Computed values

Calculations on the initial uptake of tricarbonyl(2,3-dimethylbutadiene)ruthenium after the inhibitor pyridine (100 Pa; a layer with a one-molecule gap in each cell wherever it stays) on bare Cu(111) vs. methylated a-SiO2 as a SiOCH model (2.8 nm⁻² Si-CH3, 1.4 nm⁻² OH) (gas-phase precursor at a pressure of 10 Pa) with transition-state theory on r²SCAN+rVV10 (no better than guessing on published processes) (remark: this method missed its lab check on sticking probabilities; first steps on ideal surfaces, not a film's selectivity; one patch of a glass that a learned potential made; the slab may have a lower form; this approach missed its lab check on selectivity; uptake on Cu(111) is rough; uptake on SiOCH may be too low) yield a lg of the substrate-to-substrate uptake rate ratio, Cu(111) divided by SiOCH, T = 150 °C of -8.9.